Computed values

At the r2SCAN+D3(BJ)-ATM level, Cs2TeCl4I2 (101) [#139] (12.5 Å thick) shows an IP of 5.93 eV. According to HSE06 hybrid DFT, a zinc dopant on a cobalt site in a sheet of CoAlCl6 (site fraction 1/4) (remark: doubtful) has an IP of 8.50 eV. According to r2SCAN+SOC, BaNiAuP (101) [#129] (3.7 Å thick) has an IP of 4.36 eV. According to r2SCAN meta-GGA, the (001) surface of BaAs3 [P21/c] (8.5 Å film) has an IP of 3.82 eV.